{"compound": "V5C2", "space_group": "No. 15", "method": "r2SCAN", "ΔEf [eV per atom]": -0.45}
{"compound": "RbAuTe", "space_group": "No. 194", "method": "r²SCAN+rVV10", "ΔEf [eV per atom]": -0.74}
{"compound": "ScHfMo4", "space_group": "No. 216", "method": "r2SCAN", "ΔEf [eV per atom]": -0.07}
{"compound": "Rb2KAlF6", "space_group": "No. 225", "method": "r2SCAN", "ΔEf [eV per atom]": -3.44}